formula  symmetry  case  theory  result  experimental value
PbFCl-type BaFI(100) surface  -  11.5 Å thick film  BLYP  electron affinity (EA) 1.32 eV  -
Ni2Sn(11-20) surface  #194  8.5 Å thick film  SOGGA  work function Φ 4.69 eV  -
Cu2SiS3  #43  Te substituting for S (site 3 of 3), sublattice concentration 1/12  DFT-HSE06  calculated max. energy gap near EF 2.179 eV; calculated HOMO-LUMO gap 2.179 eV  undoped Cu2SiS3 (phase not stated): band gap 2.56 eV
Cs3Al2GaBi3H3  #146  -  SevenNet-l3i5 (machine-learned potential)  V/N 32.0 Å³/atom  -